Calculated properties

[PBEsol] MgBi2HfO6 (R3): V/N = 13.4 Å³/atom